DFT results

crystal, space group, case, measured, method, remark, result
LuCoBN, "P4/nmm, no. 129", -, -, LDA, -, calculated E_g 0.0 eV
TiV2O4, Imma, -, -, MACE-MPA-0 (machine-learned potential), doubtful, G_VRH 52.56 GPa; Young's modulus E in the Hill approximation 142.8 GPa; Poisson's ratio (Hill) 0.358; longitudinal sound velocity v_l (polycrystalline) 7.335 km s⁻¹; polycrystalline shear wave velocity 3.445 km s⁻¹; Debye temperature from elastic constants 512.2 K
Li₂LaO₆I, "R-3, no. 148", at 8 GPa, -, r²SCAN, without LO-TO splitting, maximum zone-center phonon frequency (no LO-TO splitting) 775 cm^-1
CaAgSb, "F-43m, no. 216", -, -, M05-2X, -, calculated direct band gap 3.387 eV
BeAgVO4, I-4, -, -, HSE06, -, calculated E_g 3.6 eV
orthorhombic antimony(III) selenide, "Pnma, no. 62", -2% biaxial strain in the (010) plane, unstrained Sb2Se3 (Pnma): band gap = 1.2 eV (300 K), r2SCAN+D4, -, calculated E_g 1.0 eV
Rh₃PtGa₂, "P2/m, no. 10", "+3% biaxial strain in the (001) plane, other dimensions held", -, AM05, -, "near-Fermi-level density of states (DOS, window half-width ≈ 0.2 eV) 0.794 states/eV per atom"
Ba₂MgS₂Br₂, "I4/mmm, no. 139", +1% biaxial strain in the (100) plane, -, r2SCANh, -, calculated E_g 3.5 eV